LuMoO₃ (space group #14) was studied in r2SCAN, where its enthalpy of formation equals -2.91 eV atom⁻¹.